DFT results

CaPdN (P42/mmc), on the lattice of CaNiN / optB86b-vdW / calculated band gap: 0.00 eV
ordered SrSe0.8Te0.2 (Immm) / evGW@r2SCAN / calculated band gap: 3.61 eV
BeZnS2 (P-4m2), +1.5% biaxial strain in the (001) plane / PBE0 / calculated band gap: 4.89 eV
WFe2Ni (P4/mmm), at 7.5 GPa / r2SCAN+SOC / calculated band gap: 0.00 eV
Ti2SiSn (I-4m2), on the lattice of Ti2AlSn / HSE06 hybrid DFT / calculated band gap: 0.00 eV
ordered Sc0.25Ga0.25Al0.5N (Cmmm), at 12 GPa / HSEsol / calculated band gap: 3.37 eV
Pt3Pd3Ag3In2Ga (Cmm2) / HSEsol / calculated band gap: 0.00 eV
Na2PbGeTe2Se2 (Fmm2) / DFT-LDA / calculated band gap: 0.77 eV